Simulation summary

compound & case & theory & remark & transition-state energy relative to that on the clean surface, both referenced to the gas phase [eV] \\
\hline
reaction Ir(C2H4)2(acac)* → Ir(C2H4)(acac)* + C2H4* on Ir(211) precovered with 7.7 CO per nm² & 1.82 nm² cell, acac: acetylacetonate & optB88-vdW//rev-vdW-DF2 & the same calculation in rev-vdW-DF2 missed its lab check on clean surfaces' barriers; DFT didn't follow the whole path; the clean surface's value is doubtful; it binds differently on the clean surface & 3.13 \\
dissociation of adsorbed RhCl(PF3)2 into adsorbed Rh(PF3)2 and Cl on Cl-precovered Rh(211) (5.6 Cl atoms per nm²) & 1.78 nm² cell & rev-vdW-DF2 & this method missed its lab check on clean surfaces' barriers; the saddle has no imaginary mode on a rigid slab; the clean surface's value is doubtful & 1.53 \\
N2H4* decomposition to 2 NH2* on the (321) surface of molybdenum already carrying 2.4 cyclopentadienyl (Cp) groups per square nanometer & 1.67 nm² cell & RPBE//rev-vdW-DF2 & the layer has a lower arrangement that the search missed; the clean surface's cell may differ in width & 0.93 \\
reaction PtCl2(CO)2* → PtCl2(CO)* + CO* on Si-terminated PtSi(011) (axes b < a < c) precovered with 3.8 N(CH3)2 per nm² & 1.58 nm² cell & RPBE//rev-vdW-DF2 & DFT didn't follow the whole path; it binds differently on the clean surface; the clean surface's value is doubtful & 2.16 \\
the reaction Co(iPr-amd)2* → Co(CH3CH(CH2)NC(CH3)NCH(CH3)CH3)(iPr-amd)* + H* on Co/Si-terminated CoSi(100) precovered with 20.5 Co per nm² & 1.56 nm² cell, iPr-amd: N,N'-diisopropylacetamidinate & optB88-vdW//rev-vdW-DF2 & the same calculation in rev-vdW-DF2 missed its lab check on clean surfaces' barriers; the clean surface was searched harder than the layer & -0.52 \\
the reaction H2O* + O* → 2 OH* on Ni/Si-terminated NiSi(111) precovered with 13.0 O per nm² & 1.16 nm² cell & RPBE//rev-vdW-DF2 & the layer has a lower arrangement that the search missed; the surface itself rearranges; the layer rearranges into a lower form than its reference; may include a further rebuilding of the surface; the top lies below the separated reactants or products & -1.75 \\
dissociation of adsorbed AlCl3 into adsorbed AlCl2 and Cl on Al/Rh-terminated RhAl(110) with 15.8 preadsorbed Al atoms per nm² & 1.01 nm² cell & optB88-vdW//rev-vdW-DF2 & the same calculation in rev-vdW-DF2 missed its lab check on clean surfaces' barriers; the surface itself rearranges; the clean surface's value is doubtful & -0.02 \\
CH3CH(CH3)OH(ads) → CH3CH(CH3)O(ads) + H(ads) on Ru(0001) with 1.3 nm⁻² of preadsorbed 1,5-cyclooctadiene & 1.59 nm² cell, cod: 1,5-cyclooctadiene & rev-vdW-DF2 & this method missed its lab check on clean surfaces' barriers; the clean surface's cell may differ in width & -0.02 \\
AlH(CH3)2* → Al(CH3)2* + H* step on Al/Ni-terminated NiAl(110) carrying 1.2 preadsorbed N,N'-diisopropylacetamidinate (iPr-amd) ligands per nm² & 1.64 nm² cell, iPr-amd: N,N'-diisopropylacetamidinate & r²SCAN+rVV10//rev-vdW-DF2 & the same calculation in rev-vdW-DF2 missed its lab check on clean surfaces' barriers; the clean surface's cell may differ in width & 0.11 \\
dissociation of adsorbed TaI5 into adsorbed TaI4 and I on the Cl-covered, Si-terminated TaSi2(10-12) surface (7.9 Cl nm⁻²) & 1.53 nm² cell & r²SCAN+rVV10//rev-vdW-DF2 & the same calculation in rev-vdW-DF2 missed its lab check on clean surfaces' barriers; the surface itself rearranges; counts from the reactant's rearranged layer; the top may be too high, as its layer is in a higher form than the reactant's; may include a further rebuilding of the surface; the clean surface was searched harder than the layer; only an estimate, as no saddle converged; it binds differently on the clean surface; the clean surface's value is doubtful & 3.02 \\
the reaction SiCH3* → CH3* + Si* on Si-terminated NbSi2(10-12) precovered with 9.8 C per nm² & 1.53 nm² cell & rev-vdW-DF2 & this method missed its lab check on clean surfaces' barriers; the layer has a lower arrangement that the search missed; the surface itself rearranges; counts from the reactant's rearranged layer; the top may be too high, as its layer is in a higher form than the reactant's; the search may have missed a lower arrangement of the layer; may include a further rebuilding of the surface; the layer is metastable & 1.56 \\
SiH3Cl* → SiH2Cl* + H* on Br-precovered, Si-terminated tetragonal WSi2(112) (6.4 Br/nm²) & 1.24 nm² cell & optB88-vdW//rev-vdW-DF2 & the same calculation in rev-vdW-DF2 missed its lab check on clean surfaces' barriers; the layer has a lower arrangement that the search missed; the surface itself rearranges; the layer rearranges into a higher form than its reference, and a lower one may exist; the clean surface's value is doubtful; it binds differently on the clean surface & 0.90 \\
SiHCl3* → SiHCl2* + Cl* on O-precovered, Si-terminated tetragonal MoSi2(112) (12.1 O/nm²) & 1.24 nm² cell & optB88-vdW//rev-vdW-DF2 & the same calculation in rev-vdW-DF2 missed its lab check on clean surfaces' barriers; the layer has a lower arrangement that the search missed; the surface itself rearranges; may include a further rebuilding of the surface; the barrier may be too low, as DFT didn't follow the whole path; it binds differently on the clean surface & 0.42 \\